- C10H17NO3S in P-1: r2SCAN+rVV10 energy above the hull (EAH) 110 meV atom⁻¹, cohesive energy 4.49 eV/atom, mass density 1.44 g cm⁻³
- Pt2RhMg6 in P-3m1: r²SCAN σ_abs/V for a small spherical nanoparticle in water at λ = 400–700 nm 22 μm²/μm³, σ_abs/V for a small spherical nanoparticle in water at λ = 700–1350 nm 4.6 μm²/μm³
- ScHf4Zn5 in P4/mmm: r²SCAN rigidity modulus 52.3 GPa, modulus of elasticity 136 GPa, Poisson ratio (ν) 0.30, mass density 10.1 g cm⁻³, K 115 GPa, A_U 2.1
- AgTiS2O8 in C2/m: r2SCAN+U shifted to the HSE06 gap refractive index at 589 nm for light polarized at 7° to b 1.74, 589 nm refractive index for polarization 38° off the c-axis 1.75, principal refractive index at 589 nm (39° from a) 1.75